{"compound": "the reaction Ru(hfac)(CO)2* → Ru(hfac)(CO)* + CO* on Ru(0001)", "system": "hfac: hexafluoroacetylacetonate", "method": "harmonic transition-state theory on r2SCAN+rVV10//rev-vdW-DF2", "remark": "the same calculation in rev-vdW-DF2 missed its lab check on barriers", "200 °C forward rate constant, log10(k/s⁻¹)": 7.8, "300 °C forward rate constant, log10(k/s⁻¹)": 8.7, "400 °C forward rate constant, log10(k/s⁻¹)": 9.4, "log10 of the reverse rate coefficient in s⁻¹ per surface site at 300 °C, for unit coverages of the reacting species": 8.6}
{"compound": "step from cyclo[C(CHCH)CCHCHCHCH]* and O* (initial state) to cyclo[C(CHCH)CCCHCHCH]* and OH* (final state) on the Mo(321) facet", "method": "harmonic transition-state theory on r2SCAN+rVV10//rev-vdW-DF2", "remark": "the same calculation in rev-vdW-DF2 missed its lab check on barriers", "log10(kf/s⁻¹) at 200 °C, per site at unit coverages": 1.7, "log10(kf/s⁻¹) at 300 °C, per site at unit coverages": 3.7, "log10(kf/s⁻¹) at 400 °C, per site at unit coverages": 5.1, "log10 of the reverse rate coefficient in s⁻¹ per surface site at 300 °C, for unit coverages of the reacting species": 1.8}